When the reaction Hf-O + HCl → Hf-Cl + H-O of one molecule with one Hf-O bond in HfSiO4 glass (at one 2.11 Å bond picked as typical, with the attacked Hf bonded to 6 O, and the leaving O to 1 Si and 2 Hf at angles of 92° and 135° to the bond, in the product) is calculated with r2SCAN+rVV10 (remark: a learned potential made the glass; other bonds change too; the attacked bond doesn't fully break), the separation between the Hf under attack and the departing O is 2.39 Å, the Hf···Cl separation of the attacked centre and the guest molecule's Cl is 2.60 Å, the Cl(molecule)–H(transferred) distance is 1.85 Å and the distance between the leaving O and the transferred H is 1.00 Å.
We ran r2SCAN+rVV10 on the reaction Hf-O + H2 → Hf-H + H-O of one molecule with one Hf-O bond in HfO2 glass (at the top of the reaction barrier for one typical 2.2 Å bond, first shell of the attacked Hf: 8 O, of the leaving O: 3 Hf at 103° and 144° to the bond) (remark: a learned potential made the glass; other bonds change too; the attacked bond doesn't fully break; a higher saddle may lie on the way) and found that its separation between the Hf under attack and the departing O is 2.40 Å, its distance between the attacked Hf and the attacking H of the molecule is 2.16 Å, its H(attacking)–H(transferred) distance is 1.04 Å and its distance between the leaving O and the transferred H is 1.16 Å.